r2SCAN meta-GGA predicts that D024 HfPd₃ (P6₃/mmc) has a highest mode slope of 2.7 cm-1/GPa, a highest mode Gruneisen parameter of 2.40, a least Gruneisen parameter of modes from 50 cm-1 of 1.8 and a bulk modulus of 195 GPa. r2SCAN+rVV10 predicts that La2TeS2 (Immm) (at 300 K) has a lattice thermal conductivity of 3.2 W/(m K), an isotopically pure lattice thermal conductivity of 3.2 W/(m K), a lattice thermal conductivity in 100 nm grains of 2.3 W/(m K), a lattice thermal diffusivity of 2.9 mm²/s, an isochoric heat capacity of 1.10 MJ/(m³ K) and a heat capacity weighted anharmonic linewidth percent of frequency of 6.7.